{"formula": "the reaction CH3CNHC* → CH3CNC* + H* on Ru(0001)", "xc": "RPBE//rev-vdW-DF2", "remark": "not checked against measurements", "surface reaction energy ΔE, each adsorbate in its own cell [eV]": -0.11}
{"formula": "otherwise H-terminated Si(001)-(2×1)", "case": "reaction SiHCl3(g) → SiHCl2* + Cl* (dissociative adsorption; SiHCl2 goes to the Si atom and Cl to the Ga atom) at the two atoms of one dimer (bare Si and bare Ga), 2.36 nm² surface cell", "xc": "HSE06-D3(BJ)//r²SCAN+rVV10", "remark": "not checked against measurements; its electronic state is in doubt", "energy change on going from the separated reactants to the product [eV]": -1.50}
{"formula": "TiO2 with an amorphous structure", "case": "reaction Ti-O + HF → Ti-F + H-O of one molecule with one Ti-O bond, scission of a representative 1.95 Å bond, with 6 O around the attacked titanium and 3 Ti around the leaving oxygen, whose other bonds lie 107° and 135° from it", "xc": "PBE0-D3(BJ) on r²SCAN+rVV10 geometries", "remark": "the same calculation in r2SCAN+rVV10 missed its lab check on reaction energies; a learned potential made the glass; other bonds change too; the search is unsure in glasses with a metal; the molecule splits at another bond first; the attacked bond doesn't fully break", "energy change on reaction, starting from the free gas and the gas-free glass (negative when favoured) [eV]": 0.25}
{"formula": "SiO2 with an amorphous structure", "case": "reaction Si-O + HCl → Si-Cl + H-O of one molecule with one Si-O bond, attack at the Si of one SiO4 unit, 1.63 Å bond picked for low final-state energy, leaving O shared by 2 Si with a bridging angle of 143°", "xc": "r²SCAN+rVV10", "remark": "this method missed its lab check on reaction energies; a learned potential made the glass", "energy change on reaction, starting from the free gas and the gas-free glass (negative when favoured) [eV]": -0.41}
{"formula": "pristine Mo(110)", "case": "reaction SiMe(NMe2)3 → C7H20N3Si* + H* (by C-H scission; SiMe(NMe2)3 = tris(dimethylamino)(methyl)silane), 1.12 nm² supercell", "xc": "rev-vdW-DF2//r²SCAN+rVV10", "remark": "not checked against measurements", "ΔE_rxn (separated reactants → adsorbed products, surface annealed) [eV]": -2.33}
{"formula": "TiN (100), bare", "case": "reaction TiCl4 → TiCl3* + Cl* at a full inhibitor layer of butanethiol (bound by BuSH → C4H9S* + ½ H2; 5.6 per nm²), 1.78 nm² supercell", "xc": "rev-vdW-DF2//r²SCAN+rVV10", "remark": "not checked against measurements; other bonds change too; the inhibitors move aside, over an unknown barrier; the reference layer relaxed to a lower form", "E(adsorbed products) − E(separated reactants) [eV]": 1.18}
{"formula": "Ir(CH2CHCH2)2* → Ir(CH2CHCH2)(CH2CCH2)* + H* on Ir(211)", "xc": "RPBE//rev-vdW-DF2", "remark": "this method puts whole depositions too far uphill", "surface reaction energy ΔE, each adsorbate in its own cell [eV]": -0.34}
{"formula": "amorphous HfO2 with 6.7 OH/nm²", "case": "reaction [C5H7O2]* + HfCp(NMe2)3 → NMe2* + [C5H7O2]Hf(C5H5)(NMe2)2* (HfCp(NMe2)3 = (cyclopentadienyl)tris(dimethylamido)hafnium) at a full inhibitor layer of acetylacetone (enol) (bound by Hacac + OH* → C5H7O2* + H2O; 3.3 per nm²), less one molecule per cell,, 1.19 nm² supercell", "xc": "r²SCAN+rVV10", "remark": "not checked against measurements; one patch of a glass that a learned potential made; other bonds change too", "E(adsorbed products) − E(separated reactants) [eV]": -0.02}